Computed values

| compound | space group | case | method | result |
|---|---|---|---|---|
| CoNb₈(100) slab | I4/mmm, #139 | 4.8 Å film | PBEsol+DMFT | largest lasting moment of a d shell in the paramagnet 0.843 μB; largest instantaneous moment of a d shell 1.806 μB |
| VPd3 | Pm-3m | - | PBEsol+DMFT | largest lasting moment of a d shell in the paramagnet 1.742 μB; largest instantaneous moment of a d shell 2.448 μB; mass enhancement of the quasiparticles 2.590 |
| normal spinel nickel(II) aluminate | - | - | PBEsol+DMFT | largest lasting moment of a d shell in the paramagnet 1.904 μB; largest instantaneous moment of a d shell 1.930 μB |
| V₄ZrHf₃C₆N₂ | Pm, #6 | - | PBEsol+DMFT | largest lasting moment of a d shell in the paramagnet 0.179 μB; largest instantaneous moment of a d shell 1.763 μB; mass enhancement of the quasiparticles 1.240 |